1. trigonal Te [P3_121], B interstitial: DFT-HSE06 (remark: this charge state isn't settled) closest boron–tellurium distance, charge state +3 2.20 Å, closest boron–tellurium distance, charge state +1 2.18 Å, closest boron–tellurium distance, charge state 0 2.20 Å, closest boron–tellurium distance, charge state -1 2.21 Å